{"formula": "gas-phase reaction Co(SiH3)⁻ → Co⁻ + SiH3", "xc": "ωB97M-V//ωB97X-D3(BJ)", "remark": "not checked against measurements; the double hybrid and the other functionals disagree; a ground state's spin is unsure", "dissociation energy at 0 K [eV]": 2.42}
{"formula": "amorphous In-Ga-Zn-O (In:Ga:Zn = 1:2:1)", "case": "O atom (bonded to 2 Ga and 1 Zn at 1.84 to 1.97 Å), non-defective cell, melt-quench realization 2", "xc": "r2SCAN with semicore states", "remark": "such values missed their lab check; a learned potential made the glass; the sign means little, as η is near 1", "quadrupole coupling C_Q of ¹⁷O [MHz]": 5.50}